First-principles data

Calculations on the band of the antisymmetric Si-Cl stretch of Cl bonded to Si (2 modes per cell) at the reacting site after the step SiHCl3(g) → SiCl3* + H* (at two bonded surface atoms (bare Si and bare Si)) on Si(110) covered with hydrogen except at the reacting site (simulation cell of 1.3 nm²) with r²SCAN+rVV10 (remark: not checked against measurements; this method's intensities are noisy on Si and Ge, and weak ones by twofold or more; the product may have lower forms) yield an out-of-plane IR intensity per cell of 0.4 km/mol.